Simulation summary

| compound | symmetry | case | functional | calculated Eg [eV] |
|---|---|---|---|---|
| Ag₅Pd | Cmmm, No. 65 | under biaxial strain of +0.8% in the (100) plane | DFT-LDA | 0.00 |
| CoMn | Pm-3m, No. 221 | - | HSE | 0.00 |
| NiAl4Si | P4/mmm | on the lattice of PtAl4Si | HSE | 0.00 |
| Mg2PtSi | P63/mmc | on the lattice of Mg2PtAl | GGA-PBEsol | 0.00 |
| SiSn | P6₃mc, No. 186 | - | LAK | 0.73 |
| NaZnAsO4 | I-4 | -1% uniaxial strain along [100] | mBJ | 5.72 |
| AlB3P2As2 | P3m1 | - | HSEsol | 0.00 |
| BaCaAuBi | F-43m | - | GGA-PBEsol | 0.33 |